DFT results

* BaSiS3 (C2/m): MGGAC CBM effective mass 0.72 m_0
* KBeP (P-6m2): PET-MAD-S 1.6 (machine-learned potential) (remark: without LO-TO splitting) highest-frequency Γ mode without LO–TO splitting 598 cm^-1